Computed values

monoclinic Cs4Sn2Br3ClI4 [C2/m] by PET-OMAD-S+D3(BJ) (machine-learned potential) -> average volume per atom 41.2 A^3/atom
Be6Cd2Zn4Te11Br [Cm], middle pair by PET-OMat-S (machine-learned potential) -> pair interaction energy E_int (negative values indicate attraction) 0.161 eV
tetragonal Mn2FeCoN4 [I-4], cadmium substituting for cobalt, on 1 of 4 sublattice sites by HSE06 hybrid DFT -> electronic density of states near the Fermi level (within about 0.4 eV) 0.262 states/eV per atom
Mn2Fe3Co2 [C2/m] by MEAM (force field) -> lowest ω_opt(Γ) (< 0 if imaginary) 64.33 cm-1
L12 Pt3Ag [Pm-3m], Pd substituting for Pt, 1 in 24 by DFT (PBEsol) -> electronic density of states near the Fermi level (within about 0.4 eV) 0.880 states/eV per atom
rhombohedral Cs3InF4 [R3m] by DFT (PBEsol) -> average volume per atom 25.8 A^3/atom
monoclinic Sb2SSe2 [C2/m] by rVV10 -> Hill-averaged shear modulus GH 23.30 GPa, E_VRH 58.50 GPa, Poisson's ratio (Voigt–Reuss–Hill average) 0.256
cubic Cs2VBr6 [Fm-3m], lead substituting for vanadium, on 1 of 4 sublattice sites by WC -> total magnetization of the cell 3 μ_B, largest on-site spin moment 1.174 μ_B